DFT results

* MgMnCu4Zn2 in P4/mmm, no. 123, -3% biaxial strain in the (100) plane: r²SCAN magnetic moment per atom 0.00 μB per atom
* La2Co2NiPt in Pmma, no. 51, Pmma order with 0% unlike pairs: r²SCAN magnetic moment per atom 0.49 μB per atom